First-principles data

rev-vdW-DF2//r²SCAN+rVV10 gives the reaction MoCl5 → MoCl4* + Cl* at a full inhibitor layer of octylphosphonic acid (bound by OctPO3H2 → PC8H18O3* + ½ H2; 5.4 per nm²) on bare (110) face of tungsten (1.48 nm² cell) (remark: not checked against measurements; includes a rearrangement of the surface; the inhibitors move aside, over an unknown barrier) a reaction energy from the separated reactants to the adsorbed products of -1.56 eV.

HSE06-D3(BJ)//r²SCAN+rVV10 gives the reaction MoH(C5H5)2* + H2 → MoH2(C5H5)2* + H* (with that H on an atom that held the fragment, and then MoC10H12 leaves to the gas) on amorphous Ta2O5 surface with an OH density of 4.7 nm⁻² and chemisorbed O-MoH(C5H5)2* formed when MoCp2H2 reacts at O-H* and releases H2 (1.27 nm² cell) (remark: not checked against measurements; one patch of a glass that a learned potential made; the precursor's own reaction is doubtful; the slab has a lower form) a reaction energy from the separated reactants to the adsorbed products of -0.49 eV, a reaction energy from the separated reactants to the separated products of 1.10 eV and a desorption energy of the gaseous by-product of 1.59 eV.